Calculated properties

SrHfO3 [Cmcm], Mg_{Sr} center (4-fold site), 25% Mg doping
functional: DFT-HSE06
theoretical largest energy gap near the Fermi level: 5.647 eV
theoretical energy gap between occupied and unoccupied states: 5.647 eV
experiment: undoped SrHfO3 (cubic perovskite, Pm-3m): band gap = 6.1 eV